Simulation summary

KSb2(010) [#12] (8.4 Å film) was studied in rSCAN, where its valence band maximum below the vacuum level equals 4.1 eV. Within DFT (PBE), SnPb2Se2Te(110) [#139] (6.1 Å film) (remark: doubtful: it includes the strain energy of another functional's geometry) is found to have a surface energy σ of 0.1 J/m^2.